Simulation summary

the H adatom on the Al-terminated NiAl(100) surface (1.5 H atoms/nm², most stable site) was studied in rev-vdW-DF2, where its ν_min(H) (lowest of 3 modes, fixed host) equals 443 cm⁻¹, its intermediate frequency among the three frozen-host vibrational modes of the hydrogen atom equals 460 cm⁻¹ and its highest of the three vibrational frequencies of H (host atoms fixed) equals 1755 cm⁻¹.
an excess hydrogen atom in a-Ta50Si20N30 (in one cell, at the most stable site, with nearby atoms Ta 1.85, Ta 1.85, N 2.41 Å away) was studied in DFT (r2SCAN) (remark: a learned potential made the glass), where its hydrogen vibrational wavenumber in the fixed host (lowest of three modes) equals 621 cm⁻¹, its partial-Hessian vibrational frequency (only the H atom displaced, middle of three modes) equals 1303 cm⁻¹ and its highest of the three H vibrational frequencies with host atoms fixed equals 1731 cm⁻¹.
Within rev-vdW-DF2, H at a subsurface interstitial site of Al-terminated Al3Ti(110) (1.4 H atoms/nm², most stable site 2.15 to 5 Å deep) is found to have a ν_min(H) (lowest of 3 modes, fixed host) of 510 cm⁻¹, an intermediate frequency among the three frozen-host vibrational modes of the hydrogen atom of 666 cm⁻¹ and a highest of the three vibrational frequencies of H (host atoms fixed) of 1477 cm⁻¹.
Within rev-vdW-DF2, Ti(0001) with subsurface interstitial H (1.9 H atoms/nm², most stable site up to 2.15 Å deep) (remark: magnetic, but relaxed without spin) is found to have a ν_min(H) (lowest of 3 modes, fixed host) of 962 cm⁻¹, an intermediate frequency among the three frozen-host vibrational modes of the hydrogen atom of 971 cm⁻¹ and a highest of the three vibrational frequencies of H (host atoms fixed) of 990 cm⁻¹.
an excess hydrogen atom in a-W2C (in one cell, at the most stable site, with nearby atoms W 1.86, W 1.86, W 1.89 Å away) was studied in DFT (r2SCAN) (remark: a learned potential made the glass), where its hydrogen vibrational wavenumber in the fixed host (lowest of three modes) equals 1184 cm⁻¹, its partial-Hessian vibrational frequency (only the H atom displaced, middle of three modes) equals 1215 cm⁻¹ and its highest of the three H vibrational frequencies with host atoms fixed equals 1527 cm⁻¹.